DFT results

1. amorphous SiO2 surface bearing 4.1 OH groups per nm², reaction O-Si(nPr)(OMe)2* + H2O → O-Si(nPr)(OH)(OMe)* + MeOH (co-reactant's ligand exchange; following O-H* + Si(nPr)(OMe)3 → O-Si(nPr)(OMe)2* + MeOH; the grafted Si is bonded to one O of the surface), 1.45 nm² cell: transition-state theory on ωB97M-V//r2SCAN+rVV10 (remark: r2SCAN+rVV10 missed its lab check on barriers; one patch of a glass that a learned potential made) log10 of the rate of crossing the barrier in s⁻¹ (from the gas at 1 Torr, per free site, 100 °C) -8.8, log10 of the rate of crossing the barrier in s⁻¹ (from the gas at 1 Torr, per free site, 200 °C) -6.7, log10 of the rate of crossing the barrier in s⁻¹ (from the gas at 1 Torr, per free site, 300 °C) -5.4, log10 of the rate of crossing the barrier in s⁻¹ (from the gas at 1 Torr, per free site, 400 °C) -4.4, log10 of the rate constant of crossing the barrier in s⁻¹ (from the adsorbed state, 100 °C) -1.7, log10 of the rate constant of crossing the barrier in s⁻¹ (from the adsorbed state, 200 °C) 1.1
2. Si(111) covered by 1 ML Cl (one per top Si atom), etch step H(g) → H (on its neighbour Si), with none of the surface's bonds parted (the first reaction of H• near the Si-Si back bond of (*Si)3SiCl), 1.15 nm² cell: transition-state theory on HSE06-D3(BJ)//r2SCAN+rVV10 with a ωB97M-V cluster correction (remark: r2SCAN+rVV10 missed its lab check on barriers; another bond may react more easily; semilocal DFT tends to lower or remove radicals' barriers; the saddle may be that of another motion) log10 of the rate of crossing the barrier in s⁻¹ (from the gas at 1 Torr, per free site, 25 °C) -0.7, log10 of the rate of crossing the barrier in s⁻¹ (from the gas at 1 Torr, per free site, 250 °C) 1.8, log10 of the rate of crossing the barrier in s⁻¹ (from the gas at 1 Torr, per free site, 600 °C) 3.1